At the DD-PBE0 on HSE06 geometries level, C on O's site next to C on O's site in HfO2 [Pca21] (charge -1, spin 1/2, on the O site with 4 Hf at a mean 2.18 Å and the O site with 4 Hf at a mean 2.18 Å, about C1 symmetry, nucleus: Hf with 6 O at 2.04 to 2.26 Å and 1 C at 2.45 Å, 3.55 Å from the atom with the most spin, mean of 2 alike) (remark: hardly checked against measurements for such a metal; the electron may be partly the host's own; the orbital term is left out, and may be large; the isotropic part lacks core polarization) shows an isotropic ¹⁷⁷Hf hyperfine coupling a of 85.0 MHz and an axial ¹⁷⁷Hf hyperfine coupling b (A∥ = a + 2b) of 5.85 MHz.